{"formula": "methylated amorphous SiO2 with 2.8 Si-CH3/nm² and 1.4 OH/nm² (model of SiOCH)", "case": "Si3H8 adsorbed, 1.45 nm² of surface per supercell", "xc": "HSE06-D3(BJ)//r2SCAN+rVV10", "remark": "not checked against measurements; one patch of a glass that a learned potential made; the slab may have a lower form", "adsorption energy for molecular (undissociated) adsorption, negative if favorable [eV]": -0.68}
{"formula": "α-gallium nitride", "case": "iron on the gallium site, charge -1, spin 2, about Cs symmetry, nucleus: Ga with 4 N at 1.90 to 1.97 Å, 3.18 Å from the atom with the most spin", "xc": "HSE", "remark": "the isotropic part lacks core polarization", "isotropic hyperfine parameter a(⁶⁹Ga) [MHz]": 8.37, "axial hyperfine coupling constant b of ⁶⁹Ga (with A∥ = a + 2b) [MHz]": 0.71}
{"formula": "reaction CH3C(O)OOH + [SiH2(OH)(BH3)]⁻ → CH3COOH + [SiH2(OH)(OBH3)]⁻ in aqueous solution", "case": "undissociated species, c = 1 mol/L, pure H2O as implicit solvent only", "xc": "r2SCAN-D4/SMD//B3LYP-D4", "remark": "checked against only a few measurements", "ΔrG(25 °C) [kJ/mol]": -462.4}
{"formula": "gas-phase dissociation SnCl3(SMe) → SnCl3 + SMe", "xc": "ωB97M-V//ωB97X-D3(BJ)", "remark": "not checked against measurements", "D_0 [eV]": 2.73}
{"formula": "amorphous Si3N4 with 4.3 NH2 and 4.3 NH per nm²", "case": "H2 adsorbed on a full inhibitor layer of methanesulfonic acid (bound by MeSO3H + NH2* → CH3SO3* + NH3; 3.4 per nm²), 1.16 nm² cell, gas at 10 Pa", "xc": "transition-state theory on r2SCAN+rVV10", "remark": "this method missed its lab check on layers' densities and losses; one patch of a glass that a learned potential made; the slab has a lower form", "log10 θeq of the intact molecule at 250 °C, neglecting reactions": -7.8}
{"formula": "polar Pca2₁ phase of ZrO2 with 12.5 cat.% Ce", "case": "(001) film, -2% epitaxial strain, one Zr28Ce4O64 SQS supercell", "xc": "HSE06 on r2SCAN+rVV10 geometries", "remark": "not checked against measurements", "theoretical Eg (counting any defect levels) [eV]": 4.0}
{"formula": "amorphous InGaZnO_x (In/Ga/Zn molar ratio 1/3/6)", "case": "Ga atom (neighbours O at 1.83, 1.84 and 1.92 Å; nearest metal Ga at 2.95 Å; 1.56 Å from the defect) with the most spin in its sphere at an O vacancy (charge +1; the missing O was bonded to 2 Ga and 1 Zn; nearest metals Ga at 1.5 Å, Ga at 1.6 Å, Zn at 3.0 Å, Zn at 3.1 Å and Zn at 3.5 Å)", "xc": "r²SCAN", "remark": "not checked against measurements; a learned potential made the glass; this method's Ga and In couplings were 30 to 70% too small in two measured radicals; the isotropic part lacks core polarization; this form is never the stable one in HSE06", "A_iso(⁶⁹Ga) [MHz]": 1475, "principal value of A(⁶⁹Ga) with the smallest magnitude [MHz]": 1418, "gallium-69 principal hyperfine parameter A of intermediate magnitude [MHz]": 1420, "⁶⁹Ga hyperfine principal value (largest in magnitude) [MHz]": 1587}
{"formula": "surface Si vacancy on Si-terminated RuSi(111) (CsCl structure)", "case": "bulk-terminated, minimum-surface-energy termination", "xc": "RPBE", "remark": "the same calculation in r2SCAN missed its lab check on pure metals' adatoms; this ideal face wouldn't be stable in equilibrium", "activation energy for migration [eV]": 0.58, "Arrhenius activation energy for diffusion (formation + migration), stoichiometric material at 300 °C [eV]": 2.00}
{"formula": "scandium trialuminide", "sg": "#221", "case": "silicon on the aluminum site", "xc": "optB86b-vdW on r2SCAN geometries", "remark": "not checked against measurements", "E_sol(Si), μ_Si = E_bulk(Si), μ_Al = E_bulk(Al) [eV]": 0.31}
{"formula": "β-Ga2O3", "sg": "C2/m", "case": "interstitial H next to interstitial O, charge -1, C1 but nearly Cs symmetry, local vibrational mode: the 2nd highest of 5, a bend or wag of H across its bond to O", "xc": "PBEsol at r2SCAN's lattice", "harmonic wavenumber ν̃ [cm-1]": 1100}
{"formula": "interstitial F at the Σ7 (321)[-111] symmetric tilt grain boundary in CsCl-type RuAl", "case": "areal solute density 1.0 atoms/nm²", "xc": "GGA-PBEsol", "remark": "not checked against measurements", "lowest segregation energy relative to the same kind of site in bulk RuAl (negative if bound) [eV]": -2.21}
{"formula": "polar o-phase (Pca21) ZrO2 containing uncompensated O vacancies at a site concentration of 3.12%", "case": "zero external stress, Zr32O62 periodic cell, one domain, index 1 for the long axis and 3 for the polar axis, pointing along P relative to fluorite", "xc": "HSE", "remark": "not checked against measurements", "piezoelectric tensor element e33 [C/m2]": -1.71, "piezoelectric tensor element e31 [C/m2]": -1.78, "piezoelectric tensor element e32 [C/m2]": -1.73, "piezoelectric tensor element e15 [C/m2]": -0.29, "piezoelectric tensor element e24 [C/m2]": 0.64}
{"formula": "bare Pt(111)", "case": "reaction Mo(MeCp)(CO)2(NO) → Mo(MeCp)(CO)2* + NO* (Mo(MeCp)(CO)2(NO) = dicarbonyl(methylcyclopentadienyl)(nitrosyl)molybdenum), 1.07 nm² cell", "xc": "optB88-vdW//r2SCAN+rVV10", "remark": "r2SCAN+rVV10 missed its lab check on barriers; its electronic state is in doubt", "surface reaction barrier starting from the adsorbed state [eV]": 0.12, "ETS relative to the separated reactants [eV]": -2.62}
{"formula": "adlayer of TiCp on N/Ti-terminated TiN(100)", "case": "slab area 1.34 × 10⁻¹⁴ cm² per cell", "xc": "r2SCAN+rVV10//rev-vdW-DF2", "remark": "not checked against measurements; may be too high, as it was run without spin", "average formation energy per adsorbate at a coverage of 2.2 nm⁻², relative to bulk Ti and gas-phase CH4 and H2 [eV]": 4.86}
{"formula": "the gas-phase dissociation IrCp(CO)(NCMe) → IrCp(NCMe) + CO", "case": "NCMe: acetonitrile", "xc": "B2GP-PLYP-D3(BJ)//ωB97X-D3(BJ)", "remark": "not checked against measurements", "D_0 [eV]": 3.10}
{"formula": "rutile GeO2", "sg": "P42/mnm", "case": "H on O's site", "xc": "DD-RSH-CAM", "nearest-neighbour H–Ge distance, charge state +1 [Å]": 1.84, "H displacement from the ideal lattice site, charge state +1 [Å]": 0.14, "nearest-neighbour H–Ge distance, charge state -1 [Å]": 1.48, "H displacement from the ideal lattice site, charge state -1 [Å]": 0.57}
{"formula": "gaseous PdCp(NH2)⁺", "case": "doublet, cation of: amido(cyclopentadienyl)palladium", "xc": "B2GP-PLYP-D3(BJ)//ωB97X-D3(BJ)", "remark": "spin-contaminated", "change in electronic energy from doublet to quartet [eV]": 0.51}
{"formula": "Cl at an interstitial site in amorphous In-Ga-Zn oxide (In:Ga:Zn = 1:1:4 at. ratio)", "case": "site where the -1 charge state is a chloride anion, Cl coordinated to three Zn atoms at 2.39, 2.46 and 2.66 Å, EF at the conduction band edge, with respect to 1/2 Cl2", "xc": "HISS", "remark": "a learned potential made the glass; not checked against measurements; one site in one model", "E_form, charge state -1 [eV]": -1.44}
{"formula": "4H-silicon carbide", "sg": "#186", "case": "germanium on the silicon site, 4H polytype, charge 0, on the Si site with 4 C at 1.89 to 1.90 Å, atom: C with 3 Si at 1.87 to 1.88 Å and 1 Ge at 1.96 Å, 2.0 Å from the defect", "xc": "r²SCAN", "ground-state Bader charge of C [e]": -2.47, "shift in the QTAIM atomic charge of C from its value in the defect-free crystal [e]": 0.30}
{"formula": "amorphous InGaZnO_x (In/Ga/Zn molar ratio 4/2/3)", "case": "In atom (bonded to 6 O; 2.92 Å from the defect) at interstitial H (charge -1; as H on metal; nearest metals Zn at 1.6 Å, In at 2.1 Å, In at 2.9 Å, In at 3.0 Å and In at 3.1 Å)", "xc": "r²SCAN", "remark": "such values missed their lab check, which had only other elements; a learned potential made the glass; usually not the lowest form at this charge", "indium-115 quadrupolar coupling C_Q [MHz]": -123, "EFG asymmetry parameter η": 0.77}
{"formula": "zinc blende boron nitride", "case": "carbon on the nitrogen site, most stable geometry for each charge state", "xc": "r²SCAN", "remark": "not checked against measurements", "isotropic elastic dipole in charge state -1 with the Fermi level at the VBM (positive for lattice expansion) [eV]": 5.3}
{"formula": "hydroxyl-terminated bixbyite In2O3(111) with 3.4 bridging OH groups per square nanometer", "case": "surface In atom (bonded to 5 O; 1.7 Å below the surface's top heavy atom; one of 3 alike)", "xc": "r2SCAN on r2SCAN+rVV10 geometries", "ground-state Bader charge of In [e]": 1.87, "Q_Bader of In (final state, incl. core-hole charge) [e]": 2.28}
{"formula": "gas-phase reaction InI2 → InI + I", "xc": "a collision-limit estimate on ωB97M-V//PBE0-D3(BJ)", "remark": "not checked against measurements", "upper-limit estimate of log10(k∞ / s⁻¹) at T = 200 °C": 5.2, "upper-limit estimate of log10(k∞ / s⁻¹) at T = 300 °C": 6.9, "upper-limit estimate of log10(k∞ / s⁻¹) at T = 400 °C": 8.1}
{"formula": "reactant complex of the gas-phase protolysis Ru(EtCp)(dmpd) + HCl → Ru(EtCp)Cl + Hdmpd", "case": "singlet; Hdmpd: 2,4-dimethyl-1,3-pentadiene, dmpd: 2,4-dimethylpentadienyl", "xc": "ωB97X-D3(BJ)", "Ru–C distance (bond broken in the reaction) [Å]": 2.14, "Mayer bond order of the reaction's scissile Ru–C bond": 2.94, "H–Cl distance (bond broken in the reaction) [Å]": 1.31, "Mayer bond order of the reaction's scissile H–Cl bond": 0.86, "Ru–Cl separation for the bond created by the reaction [Å]": 3.80, "Mayer bond order (MBO) of the Ru–Cl bond created during the reaction": 0.05}
{"formula": "gaseous 1,2,4-triazole", "case": "C atom (bonded to H and 2 N; C-N 1.32 to 1.34 Å), free gas-phase molecule", "xc": "r2SCAN+rVV10", "bonded C–H distance [Å]": 1.08}
{"formula": "reaction Ru(PhEt)(chd)* → Ru(cyclo[C(CH2CH2)CHCHCHCHCH])(chd)* + H* on Ru(10-15)", "case": "PhEt: ethylbenzene, chd: 1,3-cyclohexadiene", "xc": "rev-vdW-DF2", "carbon-hydrogen distance in the activated complex (bond being broken) [Å]": 1.49, "magnitude of the imaginary vibrational wavenumber at the saddle point, slab kept rigid [cm-1]": 872, "q_Bader(ads) at the TS [e]": -0.83, "zero-point vibrational energy correction to the forward reaction barrier [eV]": -0.13}
{"formula": "SF4 adsorbed on bare C54-TiSi2(001)", "case": "coverage 0.64 per nm², reacted: split into S (on Si and Ti), 3 × F (on Ti) and F (on Si and Ti), 4 S-F bonds opened", "xc": "optB88-vdW", "remark": "the thin slab distorts; the surface is metastable, as it has a lower form", "shortest bond from adsorbate F to surface Ti [Å]": 1.81}
{"formula": "molybdenum disilicide", "sg": "#139", "case": "gold hopping between interstitial positions", "xc": "optB86b-vdW on r2SCAN geometries", "remark": "not checked against measurements; may not be converged with the cell's size", "highest saddle-point energy along the Au diffusion path relative to bulk Au [eV]": 6.91}
{"formula": "gaseous FeOCl", "case": "name: chlorooxoiron", "xc": "ωB97M-V without VV10//ωB97X-D3(BJ)", "remark": "not checked against measurements; a ground state's spin is unsure", "mean static electronic polarisability [Å3]": 7.19}
{"formula": "gaseous ZnC11H27N3O, the monomer of Zn2(C10H24N3O)2(Me)2 (C10H24N3O has SMILES CN(C)CC([O-])(CN(C)C)CN(C)C)", "case": "from the crystal with space group P21/c, 2 formula units per primitive cell", "xc": "rev-vdW-DF2", "dipole moment [D]": 3.43}
{"formula": "(001) SnF4 surface", "case": "reaction Sn(CH3)3* + F* → Sn vacancy + SnF(CH3)3(g) at a top Sn atom (originally bonded to 6 F), periodic surface cell, 1.65 nm² in area", "xc": "r2SCAN+rVV10", "remark": "not checked against measurements; a state may be metastable", "etch product desorption energy [eV]": 2.54}
{"formula": "gallium phosphide", "sg": "#216", "case": "slip by 1/6[11-2] on the (111) plane, glide set, free-electron concentration of 2×10²⁰ cm⁻³", "xc": "PBEsol on r2SCAN geometries", "remark": "not checked against measurements", "γ_usf with in-plane atomic positions held fixed and relaxation along the plane normal [mJ/m²]": 1404, "generalized stacking fault energy (GSFE) at the end of the slip path, relaxed only normal to the fault plane [mJ/m²]": 35.8}